Cr3Ge in Fm-3m, (111) plane strained biaxially by -0.5%
functional: PBEsol
orbital moment of the most magnetic element: 0.002 μB
elastic strain energy: 0.747 meV/atom
average in-plane stress (tensile positive): -1.710 GPa

FeCo5Al4 in P4/mmm
functional: PBEsol
orbital moment of the most magnetic element: 0.050 μB
Poisson's ratio νH in the Hill approximation: 0.264
longitudinal acoustic velocity (polycrystalline average): 7.125 km/s
transverse elastic wave velocity in the polycrystal: 4.037 km/s
Debye characteristic temperature from elastic data: 596.9 K

Fe3SnSe2 in P63/mmc
functional: LDA
orbital moment of the most magnetic element: 0.062 μB
Poisson's ratio νH in the Hill approximation: 0.319

ScFeC2 in Amm2, +1.6% biaxial strain in (001), no Poisson relaxation
functional: r2SCAN
remark: doubtful
orbital moment of the most magnetic element: 0.046 μB
elastic strain energy: 6.360 meV/atom
average in-plane stress (tensile positive): 5.703 GPa

FeCo2In in P4/mmm
functional: LDA
orbital moment of the most magnetic element: 0.088 μB

CuCo3Al2 in P4/mmm, with the lattice vectors of TiCo3Al2
functional: r2SCAN
remark: doubtful
orbital moment of the most magnetic element: 0.056 μB

NbRuCoAl in Pmmm
functional: r2SCAN
orbital moment of the most magnetic element: 0.048 μB
Poisson's ratio νH in the Hill approximation: 0.286
longitudinal acoustic velocity (polycrystalline average): 6.487 km/s
transverse elastic wave velocity in the polycrystal: 3.553 km/s
Debye characteristic temperature from elastic data: 489.4 K

HfTiCoSi2 in I-4m2
functional: r2SCAN
remark: doubtful
orbital moment of the most magnetic element: 0.068 μB

Rh3Co in Pm-3m, +1.5% strain along [110], no Poisson relaxation
functional: PBEsol
orbital moment of the most magnetic element: 0.088 μB
elastic strain energy: 3.717 meV/atom
uniaxial stress σ (positive in tension): 6.673 GPa

CoPd in R-3m, at 6 GPa
functional: LDA
orbital moment of the most magnetic element: 0.111 μB

L21 MnPd2In, +3% biaxial strain in (001), no Poisson relaxation
functional: PBEsol
orbital moment of the most magnetic element: 0.012 μB
elastic strain energy: 23.90 meV/atom
average in-plane stress (tensile positive): 7.731 GPa

MnRu2Al3 in P4/mmm
functional: PBEsol
orbital moment of the most magnetic element: 0.040 μB
Poisson's ratio νH in the Hill approximation: 0.263
longitudinal acoustic velocity (polycrystalline average): 6.546 km/s
transverse elastic wave velocity in the polycrystal: 3.711 km/s
Debye characteristic temperature from elastic data: 520.6 K

CrMn2Co in Fm-3m, (110) plane strained biaxially by +1.6%
functional: LDA
remark: doubtful
orbital moment of the most magnetic element: 0.019 μB
elastic strain energy: 7.015 meV/atom
average in-plane stress (tensile positive): 6.460 GPa

Mn2CdGa in P4/mmm
functional: LDA
orbital moment of the most magnetic element: 0.025 μB

CuFeSb in P4/nmm
functional: rVV10
orbital moment of the most magnetic element: 0.083 μB
Poisson's ratio νH in the Hill approximation: 0.308
longitudinal acoustic velocity (polycrystalline average): 4.317 km/s
transverse elastic wave velocity in the polycrystal: 2.273 km/s
Debye characteristic temperature from elastic data: 297.3 K

Ni2MnGa in I4/mmm, at 15 GPa
functional: LDA
orbital moment of the most magnetic element: 0.038 μB